HSE06 on r²SCAN geometries predicts that an O atom (neighbours Zn at 2.02 Å (which has 3 O), In at 2.16 Å (5 O), In at 2.20 Å (6 O), In at 2.24 Å (6 O); 3.2 Å from the defect) at interstitial H (charge -1; as H on metal; nearest metals Zn at 1.6 Å, Zn at 1.7 Å, In at 2.9 Å, In at 3.3 Å and Zn at 3.6 Å) in a-InZnO (In:Zn = 2:1) (remark: such values missed their lab check; a learned potential made the glass; usually not the lowest form at this charge; includes a lasting rearrangement of the glass) has a ¹⁷O C_Q of -2.05 MHz and a quadrupole asymmetry parameter η of 0.60.

r²SCAN predicts that an O atom (bonded to 3 Ga; 2.36 Å from the defect) at an O vacancy holding one H (charge -1; as H on metal; the missing O was bonded to 3 Ga; nearest metals Ga at 1.4 Å, Ga at 1.7 Å, Ga at 2.1 Å, Ga at 3.1 Å and Ga at 3.5 Å) in a-Ga2O3 (remark: such values missed their lab check; a learned potential made the glass; metals trap two of the electrons) has a ¹⁷O C_Q of 5.48 MHz and a quadrupole asymmetry parameter η of 0.23.

r²SCAN gives an O atom (bonded to 1 In and 3 Zn at 1.93 to 2.43 Å) in a-InZnO (In:Zn = 1:5) (defect-free, melt-quenched sample 4) (remark: such values missed their lab check; a learned potential made the glass) a ¹⁷O C_Q of 2.58 MHz and a quadrupole asymmetry parameter η of 0.77.

HSE06 on r²SCAN geometries gives an O atom (bonded to 2 In and 2 Zn; 2.68 Å from the defect) at an O vacancy holding two H (charge +2; as one H on metal and a hydroxyl; the missing O was bonded to 3 In; nearest metals In at 2.0 Å, In at 2.1 Å, In at 2.3 Å, Zn at 3.4 Å and In at 3.6 Å) in a-InZnO (In:Zn = 5:1) (remark: such values missed their lab check; a learned potential made the glass; the sign means little, as η is near 1) a ¹⁷O C_Q of 0.98 MHz.

LAK on r²SCAN geometries gives an O atom (bonded to 3 In and 1 Zn; 3.32 Å from the defect) at an O vacancy holding two H (charge +2; as one H on metal and a hydroxyl; the missing O was bonded to 2 Ga and 1 Zn; nearest metals Ga at 1.8 Å, Zn at 1.9 Å, Ga at 2.8 Å, Ga at 3.2 Å and In at 3.5 Å) in amorphous indium gallium zinc oxide with an atomic ratio of In:Ga:Zn = 10:1:1 (remark: such values missed their lab check; a learned potential made the glass) a ¹⁷O C_Q of 2.47 MHz.

r²SCAN predicts that an O atom (bonded to 3 In and 1 Zn at 2.00 to 2.17 Å) in a-InZnO (In:Zn = 1:2) (defect-free, melt-quenched sample 7) (remark: such values missed their lab check; a learned potential made the glass) has a ¹⁷O C_Q of 1.53 MHz and a quadrupole asymmetry parameter η of 0.60.

LAK on r²SCAN geometries gives an O atom (bonded to 3 Ga; 3.08 Å from the defect) at interstitial H (charge -1; as H on metal; nearest metals Ga at 1.5 Å, Ga at 2.4 Å, Ga at 2.6 Å, Ga at 3.0 Å and Ga at 3.1 Å) in a-GaZnO (Ga:Zn = 5:1) (remark: such values missed their lab check; a learned potential made the glass; usually not the lowest form at this charge) a ¹⁷O C_Q of 5.05 MHz.

HSE06 on r²SCAN geometries gives an O atom (bonded to 1 In and 2 Ga; 2.70 Å from the defect) at interstitial H (charge -1; as H on metal; nearest metals In at 1.8 Å, Ga at 2.9 Å, Ga at 3.0 Å, Ga at 3.2 Å and Ga at 3.3 Å) in a-InGaO (In:Ga = 1:1) (remark: such values missed their lab check; a learned potential made the glass; usually not the lowest form at this charge) a ¹⁷O C_Q of 5.29 MHz.

HSE06 on r²SCAN geometries gives an O atom (bonded to 2 In and 2 Zn; 3.15 Å from the defect) at an O vacancy holding two H (charge 0; as two H on metals; the missing O was bonded to 1 In and 2 Zn; nearest metals Zn at 2.0 Å, In at 2.0 Å, Zn at 2.3 Å, In at 3.2 Å and Ga at 3.5 Å) in amorphous In-Ga-Zn oxide (In:Ga:Zn = 3:1:2) (remark: such values missed their lab check; a learned potential made the glass) a ¹⁷O C_Q of 2.71 MHz.

HSE06 on r²SCAN geometries gives an O atom (bonded to 3 In at 2.06 to 2.08 Å) in amorphous In-Ga oxide (In:Ga = 2:1) (defect-free, quenched sample 7) (remark: such values missed their lab check; a learned potential made the glass) a ¹⁷O C_Q of 6.01 MHz.

HSE06 on r²SCAN geometries gives an O atom (bonded to 3 In and 1 Zn; 2.70 Å from the defect) at an O vacancy with one H 2.5 Å away (charge -1; as H on metal; the missing O was bonded to 4 In; the metals nearest to the vacant site are In at 1.9 Å, In at 2.0 Å, In at 2.5 Å, In at 2.7 Å and Ga at 3.6 Å) in a-InGaZnO4 (low density, 5.53 g/cc) (remark: such values missed their lab check; a learned potential made the glass; metals trap two of the electrons, and in HSE06 such forms are almost never as stable as charge +1; includes a lasting rearrangement of the glass) a ¹⁷O C_Q of 0.76 MHz.

LAK on r²SCAN geometries predicts that an O atom (bonded to 1 In and 3 Zn; 2.92 Å from the defect) at an O vacancy with one H 4.3 Å away (charge -1; as H on metal; the missing O was bonded to 2 In and 2 Zn; the metals nearest to the vacant site are In at 1.7 Å, Zn at 1.9 Å, Zn at 2.0 Å, Zn at 2.6 Å and Zn at 3.3 Å) in amorphous In-Ga-Zn oxide (In:Ga:Zn = 1:1:2) (remark: such values missed their lab check; a learned potential made the glass; it may ionize in a larger cell; metals trap two of the electrons, and in HSE06 such forms are almost never as stable as charge +1; includes a lasting rearrangement of the glass) has a ¹⁷O C_Q of 1.19 MHz.

LAK on r²SCAN geometries predicts that an O atom (bonded to 3 In and 1 Ga; 3.84 Å from the defect) at interstitial H (charge -1; as a hydroxyl; nearest metals In at 2.4 Å, In at 2.6 Å, In at 2.8 Å, In at 2.8 Å and In at 3.5 Å) in amorphous In-Ga oxide (In:Ga = 3:1) (remark: such values missed their lab check; a learned potential made the glass; it may ionize in a larger cell; metals trap two of the electrons, and in HSE06 such forms are almost never as stable as charge +1; includes a lasting rearrangement of the glass) has a ¹⁷O C_Q of 2.01 MHz.

r²SCAN gives an O atom (bonded to 3 In and 1 Zn; 3.60 Å from the defect) at an O vacancy (charge +2; the missing O was bonded to 2 In and 2 Ga; nearest metals Ga at 2.2 Å, In at 2.4 Å, In at 2.5 Å, Ga at 3.0 Å and Ga at 3.3 Å) in amorphous indium gallium zinc oxide with an atomic ratio of In:Ga:Zn = 2:3:1 (remark: such values missed their lab check; a learned potential made the glass) a ¹⁷O C_Q of 2.17 MHz and a quadrupole asymmetry parameter η of 0.80.

LAK on r²SCAN geometries gives an O atom (bonded to 1 In and 2 Ga; 2.84 Å from the defect) at interstitial H (charge -1; as H on metal; nearest metals In at 1.8 Å, Ga at 1.9 Å, Ga at 2.7 Å, Ga at 3.2 Å and In at 3.2 Å) in amorphous indium gallium zinc oxide with an atomic ratio of In:Ga:Zn = 2:1:1 (remark: such values missed their lab check; a learned potential made the glass; the structure isn't a minimum in HSE06; usually not the lowest form at this charge; includes a lasting rearrangement of the glass) a ¹⁷O C_Q of 5.43 MHz.

HSE06 on r²SCAN geometries gives an O atom (bonded to 1 In, 1 Ga and 1 Zn; 3.94 Å from the defect) at an O vacancy holding one H (charge -1; as H on metal; the missing O was bonded to 1 In, 1 Ga and 1 Zn; nearest metals Zn at 1.9 Å, Ga at 1.9 Å, In at 2.2 Å, Ga at 3.2 Å and In at 3.7 Å) in amorphous indium gallium zinc oxide with an atomic ratio of In:Ga:Zn = 3:2:1 (remark: such values missed their lab check; a learned potential made the glass; metals trap two of the electrons, and in HSE06 such forms are almost never as stable as charge +1) a ¹⁷O C_Q of 4.94 MHz.